First-principles data

| Crystal | Space group | Case | Method | Remark | Result |
|---|---|---|---|---|---|
| Cr4Fe2AlGa | Pmmn | -2% biaxial strain in the (010) plane | r2SCAN | doubtful | energy relative to the unstrained structure 14.82 meV atom⁻¹ |
| MoPd<sub>3</sub>Rh<sub>5</sub> | Imm2 | - | r2SCAN+rVV10 | - | theoretical bandgap 0.00 eV |
| K<sub>3</sub>NaCl<sub>8</sub>F<sub>4</sub> | I4/mmm | - | HSE06 | - | E<sub>form</sub> -1.38 eV per atom |
| Au<sub>2</sub>Cu<sub>3</sub>NiBi<sub>2</sub> | Amm2 | - | HSE06 | - | DOS near E<sub>F</sub> (about ±0.2 eV) 0.320 states/eV per atom |